Calculated properties

OH/H-terminated Ge(100)-(2×1) (one of each per dimer, all OH on the same side of the dimer row), surface Ge atom (bonded to O and 2 Ge, and to F of the adsorbate; 1.7 Å below the adsorbate-free surface's top heavy atom) beside reacted XeF2 (split into Xe (with no bond to the surface) and 2 × F (on Ge)), coverage = 0.78/nm2 by r²SCAN on r²SCAN+rVV10 geometries (remark: other products may be lower) => Bader charge of Ge (ground state) 1.17 e, Bader charge of Ge (with the core hole, counting its charge) 1.12 e